Computed values

r2SCAN gives the neutral Pt vacancy (VPt) in Al1 Mg1 Pt1 [Pnma] (24-atom supercell, elemental reference states) a defect formation enthalpy ΔH<sub>f</sub> of 3.16 eV.